Within r²SCAN, Lu at the Y position (LuY) (next to 6 Te) in orthorhombic Y₅PtTe₄ (space group Fmmm, No. 69) (on 1 of 15 sublattice sites) is found to have a substitutional energy of 0.54 eV.
Within HSE, a neutral Cs-on-Rb antisite in CsRbTl2I4 (space group P2/m) (32-atom cell, from the pure elements) (remark: doubtful: it includes the strain energy of another functional's geometry) is found to have a defect formation energy of -0.07 eV.